Computed values

- 4H-SiC [P63mc], Mg on Si's site, 4H polytype, charge -1, nearly C3v symmetry, local vibrational mode: the highest of 4, mostly of atoms other than the defect's Mg, in a phonon gap: r2SCAN (remark: its lab check passed, but had no case like this) harmonic wavenumber shift Δν̃ of the ²⁶Mg-labelled defect relative to the ²⁴Mg defect -1.3 cm^-1, isotopic shift Δω in the harmonic approximation (¹³C relative to ¹²C at a site 2.08 Å from the Mg of the defect) -16.5 cm^-1
- gallium(III) nitride, N(i)-Sc(Ga) associate, charge 0, C1 but nearly Cs symmetry, local vibrational mode: the 3rd highest of 3, in a phonon gap: r2SCAN (remark: its lab check passed, but had no case like this) isotopic shift in harmonic frequency on replacing the defect's ¹⁴N with ¹⁵N -2.3 cm^-1